DFT results

orthorhombic InAg2Mg8 (No. 44) was studied in r2SCAN, where its mean atoms-in-molecules (AIM) charge on Mg equals 1.33 e, its mean atoms-in-molecules (AIM) charge on Ag equals -3.66 e and its mean atoms-in-molecules (AIM) charge on In equals -3.30 e.